DFT results

crystal; space group; system; theory; remark; result
TiSiN₂O; #9; -; PBE; -; enthalpy of formation -1.7 eV atom⁻¹
RhCo₂(101̄0) surface; #164; 9.0 Å film; PBE; -; surface energy per unit area 2.2 J m-2
NbWTa₂S₆Se₂; #6; -; LDA; doubtful: it includes the strain energy of another functional's geometry; enthalpy of formation -1.1 eV atom⁻¹
K₃Na₃B₂S₆; #2; Sb incorporated on the S sublattice (site 2 of 3), 1 in 12; PBE; -; "M_tot per cell 1 Bohr magnetons; maximum spin magnetic moment on a single atom 0.272 Bohr magnetons"